Calculated properties

According to CCSD(T)//ωB97X-D3(BJ), the gas-phase dissociative electron attachment e⁻ + ScH(iPr)2 → ScH(iPr)⁻ + iPr (remark: not checked against measurements) has a thermochemical threshold E_th(0 K) of 2.08 eV.